[rev-vdW-DF2//r2SCAN+rVV10] bare (001) face of TiSi2 in the C54 structure (Strukturbericht notation), reaction HfCl4 → HfCl3* + Cl* at a full inhibitor layer of (dimethylamino)trimethylsilane (bound by SiMe3(NMe2) → SiC3H9* + C2H6N*; 1.3 per nm²), lateral cell area: 1.57 nm² (remark: not checked against measurements; the inhibitors move aside, over an unknown barrier; the slab has a lower form): reaction energy from the separated reactants to the adsorbed products = -2.34 eV
[r2SCAN+rVV10//rev-vdW-DF2] Rh(CH2CHCH2)(ad) + O(ad) → Rh(ad) + CH2CH(CH2)O(ad) on Rh(211) (remark: this method puts whole depositions too far uphill; the slab's lower magnetic state isn't used): reaction energy E_rxn, non-interacting separate adsorbates = 1.31 eV
[optB88-vdW//r2SCAN+rVV10] TiN (100), bare, reaction Mo(PhEt)2 → C16H19Mo* + H* (by C-H scission, on the surface's metal atoms; Mo(PhEt)2 = bis(ethylbenzene)molybdenum) at a full inhibitor layer of pyridine (bound by pyridine → C5H4N* + ½ H2; 4.5 per nm²), less one molecule per cell,, lateral cell area: 1.78 nm² (remark: not checked against measurements; a structure isn't fully relaxed; other bonds change too): reaction energy from the separated reactants to the adsorbed products = -0.19 eV
[optB88-vdW//rev-vdW-DF2] loss of one H atom from adsorbed CH2CCH to the Ir(211) surface, leaving CH2CC* and H* (remark: not checked against measurements): reaction energy E_rxn, non-interacting separate adsorbates = -0.35 eV
[r2SCAN+rVV10//rev-vdW-DF2] WH(ad) + H(ad) → W(ad) + H2(ad) on W(110) (remark: this method puts whole depositions too far uphill): reaction energy E_rxn, non-interacting separate adsorbates = 0.85 eV
[rev-vdW-DF2] elementary step Mo(OH)Cl4* + H* → MoCl4* + H2O* on hexagonal MoSi2(10-11) with Si termination (remark: this method puts whole depositions too far uphill; the surface itself rearranges): reaction energy E_rxn, non-interacting separate adsorbates = 1.08 eV
[rev-vdW-DF2] the reaction CHNC* + O* → CNC* + OH* on Co(0001) (remark: not checked against measurements): reaction energy E_rxn, non-interacting separate adsorbates = 0.36 eV
[rev-vdW-DF2] decomposition of adsorbed Al(C2H5)2F to adsorbed Al(C2H5)F and adsorbed C2H5 on Al/Co-terminated CoAl(110) (remark: this method puts whole depositions too far uphill): reaction energy E_rxn, non-interacting separate adsorbates = -0.38 eV